DFT results

ordered W<sub>0.25</sub>Mo<sub>0.75</sub>O<sub>3</sub> (Pm), -1% biaxial strain parallel to (001) by PBE -> CBM effective mass 0.76 m_0
ZrTaC<sub>2</sub> (R-3m) by MACE-MPA-0 (machine-learned potential) -> volume 12.0 Å3/atom
Zr<sub>3</sub>Ti<sub>4</sub>N<sub>7</sub> (Immm), -2% biaxial strain parallel to (100) by PBE -> maximum distance from Ti to its first-shell neighbors 2.205 Å, perpendicular strain ε<sub>⊥</sub> along the (100) normal 1.294 %
Sc<sub>2</sub>In<sub>3</sub>GaN<sub>6</sub> (P4mm), +1.2% strain applied along the [001] axis by PBE -> E<sub>strain</sub> 0.923 meV atom⁻¹, applied uniaxial stress (σ > 0 for tension) 2.071 GPa
HfTi<sub>2</sub>TaSi<sub>8</sub> (Pm) by PBEsol -> volume 14.7 Å3/atom
Ti4C3N (R-3m), -3% biaxial strain in the (0001) plane by GFN1-xTB (tight binding) -> volume 9.3 Å3/atom
TiSi<sub>4</sub>C<sub>4</sub>Sn (P3m1) by r2SCAN -> mean density of states in a window of roughly ±0.2 eV centred on E<sub>F</sub> 0.258 states/eV per atom
PbCuPF (P4/mmm) by PBEsol -> calculated band gap 0.00 eV